Simulation summary

According to r²SCAN+rVV10 on rescaled rev-vdW-DF2 geometries, a single oxygen atom substituted into the ruthenium lattice 0.7 Å beneath the (10-10) face (optimized geometry has O off its nominal site) (remark: the same calculation in rev-vdW-DF2 missed its lab check on pure metals; metastable, as the impurity lies lower away from the site) has a substitution energy ΔE_sub (O reservoir: H2O gas minus H2, Ru reservoir: solid Ru) of 1.22 eV and an E_segr from a like site at 4.6 Å depth to this site (negative if exothermic) of -2.58 eV.
According to BEEF-vdW on rescaled rev-vdW-DF2 geometries, Si substituting for one Al atom at a depth of 4.4 Å in Al/Ir-terminated IrAl(110) (remark: the same calculation in rev-vdW-DF2 missed its lab check on pure metals) has a ΔE_sub (Si from Si(s), Al to Al(s)) of 0.99 eV.
According to LC-ωPBE-D3(BJ)/SMD//B3LYP-D4 with no outer waters, the aqueous conversion of [Zn(C10H12N2O8)]²⁻ (distorted octahedral, singlet, ligand bound by 2 amine N and 4 carboxyl O) to [Zn(C10H12N2O8)(H2O)]²⁻ (octahedral, singlet, ligand bound by 2 amine N and 3 carboxyl O) (balanced by liquid water; ligand, in any protonation state: ethylenediaminetetraacetate) (remark: not checked against measurements) has a change in standard Gibbs free energy at 25 °C of 20.5 kJ mol⁻¹.
At the DFT (r2SCAN) level, Ta_Au at the (111) CTB in Au (gold) (Fm-3m, cubic) (remark: not checked against measurements) shows a ΔE_seg (site adjacent to the fault plane, nearest position, negative = segregation favored) of 0.078 eV and an E_seg at the most stable site near the fault, negative for binding of 0.016 eV.